With DD-PBE0 on HSE06 geometries, we obtain for manganese replacing titanium (MnTi) in anatase TiO2 [I4_1/amd, No. 141] (charge 0, spin 3/2, about D2d symmetry, nucleus: Ti with 6 O at 1.91 to 1.99 Å, 3.02 Å from the atom with the most spin, mean of 4 alike) (remark: not checked against measurements) a ⁴⁷Ti quadrupolar coupling constant of 7.32 MHz. Calculations on the titanium-yttrium pair (TiAl–YAl) in wurtzite AlN (charge 0, spin 1/2, about Cs symmetry, nucleus: Ti with 4 N at 1.96 to 2.05 Å, part of the defect and with the most spin) with HSE06 hybrid DFT (remark: not checked against measurements) yield a ⁴⁷Ti quadrupolar coupling constant of -28.2 MHz and a η of 0.02.